First-principles data

LAK ΔSCF on r²SCAN geometries run on low-density amorphous InGaZnO4 (5.24 g/cm³), Ga atom (neighbours O at 1.80, 1.86 and 1.88 Å; H at 1.64 Å; nearest metal Zn at 2.98 Å; 1.64 Å from the defect) at an O vacancy holding two H (charge +2; as one H on metal and a hydroxyl; the missing O was bonded to 2 Ga and 1 Zn; nearest metals Ga at 1.7 Å, Ga at 1.9 Å, In at 4.0 Å, Ga at 4.0 Å and Zn at 4.2 Å) (remark: not checked against measurements; a learned potential made the glass; without the cell's charged background, about 0.2 eV higher per unit of positive charge) finished: Ga 2p BE shift vs. mean Ga BE of the defect-free film = 0.15 eV